ScPt5Sb (P4/mmm), +3.6% uniaxial strain along [100], other dimensions held | r2SCAN | average nearest-neighbour interatomic distance: 2.739 Å | d$_{min}$(Sc–first shell): 2.808 Å | distance from Sc to its farthest first-shell neighbor: 2.895 Å
TaW$_{3}$B$_{4}$ (No. 38), (100)-plane biaxial strain: +3%, cell clamped out of plane | r2SCAN | average nearest-neighbour interatomic distance: 2.119 Å | d$_{min}$(W–first shell): 2.362 Å | distance from W to its farthest first-shell neighbor: 2.614 Å